Calculated properties

Calculations on orthorhombic Pb2SnSe3(100) (Immm) (10.7 Å film) with PET-MAD-S 1.6 (machine-learned potential) yield a surface energy of 0.46 J/m2.
Calculations on MgO(001) (10.5 Å film) with PET-OMat-S+D3(BJ) (machine-learned potential) yield a surface energy of 1.37 J/m2. In experiments on it, the surface energy is 1.2 J/m² ((001) face, extrapolated to 0 K, cleavage or contact angle).
With GGA-PBE, we obtain for the (11-20) surface of Al2AsBi (P3m1) (6.4 Å film) a surface energy of 0.39 J/m2.
With GGA-PBE, we obtain for tetragonal NbSiAs(100) (P4/nmm) (8.8 Å film) a surface energy of 1.84 J/m2.